Q: What does r²SCAN give for MgHg2Te3 (Cc) (temperature: 300, doping: 20)?
A: The best-to-worst-axis S²σ ratio at 300 K, at the electron concentration that maximises the best-axis S²σ is 1.1, the Fermi surface complexity factor at 300 K for a hole concentration of 10²⁰ cm⁻³ is 1.7 and the p-type PF_best/PF_worst at 300 K and the optimal doping for the best axis is 1.0.